First-principles data

Crystal; Case; Functional; Remark; Calculated change in the band gap on doping (between the host-like band edges) [eV]
InGaZnO4 (R3m) doped with tin to 7.7×10²⁰ atoms/cm³ (6.25% of the zinc sites); crystalline, Ga and Zn in distinct layers, ordered neutral dopants, lattice constants fixed at pristine r2SCAN values, SOC neglected; TASK on r2SCAN geometries; "not checked against measurements; its carriers just fill a band of the ordered array, and might be free in a random alloy"; -0.174
GaN:Sn (P63mc, [Sn] = 2.7×10²¹ cm⁻³, 6.25% of Ga sites); non-SOC calculation, ordered array of neutral impurities, host at its undoped r2SCAN lattice constants; LAK on r2SCAN geometries; the same calculation in HSE06 missed its lab check; -0.267
Si (Fd-3m) with B on 0.781% of the Si sites (3.9×10²⁰ cm⁻³); periodic array of neutral dopants, at the undoped r2SCAN lattice, no spin-orbit coupling; TASK on r2SCAN geometries; the same calculation in HSE06 missed its lab check; -0.013
Si3Ge (P-4m2) with Bi on 0.694% of the Si sites (2.5×10²⁰ cm⁻³); ordered alloy, periodic array of neutral dopants, site beside 2 Si and 2 Ge, at the undoped r2SCAN lattice, site symmetry mm2, no spin-orbit coupling; DFT (r2SCAN); "the same calculation in HSE06 missed its lab check; another form is close in energy, and other methods may prefer it"; -0.009
GaAs (F-43m) with Cd on 6.25% of the Ga sites (1.4×10²¹ cm⁻³); periodic array of neutral dopants, at the undoped r2SCAN lattice, no spin-orbit coupling; HSE06 on r2SCAN geometries; this method missed its lab check; -0.057
InAs:Bi (F-43m, [Bi] = 1.1×10²¹ cm⁻³, 6.25% of the As sublattice); neutral dopants in a periodic supercell, lattice constants fixed at the undoped r2SCAN+rVV10 values, without SOC; DFT (r2SCAN); the same calculation in HSE06 missed its lab check; -0.069
Ia-3 In2O3 with 9.5×10²⁰ Ga atoms/cm³ occupying 3.12% of the In positions; charge-neutral periodic doping, site bonded to 6 oxygen atoms, cell fixed to the undoped r2SCAN lattice, dopant site symmetry -3, no spin-orbit interaction; LAK on r2SCAN geometries; "the same calculation in HSE06 missed its lab check; another form is close in energy, and other methods may prefer it"; -0.031
tetragonal SnO2 (P42/mnm) with 2.08% of the O atoms replaced by Se (1.1×10²¹ cm⁻³); periodic array of neutral dopants, at the undoped r2SCAN lattice, site symmetry m, no spin-orbit coupling; HSE06 on r2SCAN geometries; "this method missed its lab check; another form is close in energy, and other methods may prefer it; other states lie between the host-like edges"; 0.191
1.0×10²¹ cm⁻³ Sb-doped SiC (polytype 4H, P63mc, C-site dopant fraction 2.08%); periodically repeated neutral dopants, h site coordinated by 4 Si, r2SCAN lattice constants of the pristine host, site symmetry 3m, no SOC; DFT (r2SCAN); "the same calculation in HSE06 missed its lab check; another form is close in energy, and other methods may prefer it"; -0.357
Ca-doped InGaZnO4 (R3m, 25% of Zn sites substituted, 3.1×10²¹ cm⁻³); crystalline, Ga and Zn in distinct layers, ordered neutral dopants, lattice constants fixed at pristine r2SCAN values, SOC neglected; LAK on r2SCAN geometries; the same calculation in HSE06 missed its lab check; 0.404
In-doped Si (Fd-3m, 9.2×10²⁰ cm⁻³, 1.85 at.% substitutional In); non-SOC calculation, ordered array of neutral impurities, host at its undoped r2SCAN lattice constants; DFT (r2SCAN); the same calculation in HSE06 missed its lab check; -0.244
Al-doped SiGe (F-43m, 8.7×10²⁰ cm⁻³, 3.7% of Ge sites substituted); ordered-alloy model without spin-orbit coupling, periodic arrangement of neutral dopant atoms, undoped bulk r2SCAN cell dimensions; HSE06 on r2SCAN geometries; this method missed its lab check; -0.094